Computed values

Crystal, Space group, System, Theory, Remark, Core-level P 2p binding-energy shift (relative to the perfect crystal) [eV], Initial-state part of the P 2p shift (relative to the perfect crystal) [eV], Final-state (screening) part of the P 2p shift (relative to the perfect crystal) [eV]
zincblende gallium phosphide, F-43m, "Cd–O defect pair (Cd(Ga)–O(P)), charge 0, atom: P with 3 Ga at 2.32 to 2.35 Å and 1 Cd at 2.50 Å, 2.5 Å from the defect", r²SCAN ΔSCF, "such values missed their lab check, which had only other elements; one k-point can split like atoms by about 0.3 eV", -0.39, -0.39, 0.00
zinc-blende InP, F-43m, "Ag on In's site, charge -2, atom: P with 1 Ag at 2.47 Å and 3 In at 2.52 Å, 2.5 Å from the defect", r²SCAN ΔSCF, "such values missed their lab check, which had only other elements; one k-point can split like atoms by about 0.3 eV", -0.84, -0.85, 0.01